First-principles data

- orthorhombic Be1 C1 N2 in Pmc2_1, No. 26: r2SCAN meta-GGA cell volume per atom 10 Å3/atom
- α-Ta2C(01-12) surface in P-3m1, No. 164: r2SCAN+rVV10 surface formation energy 3.5 J/m2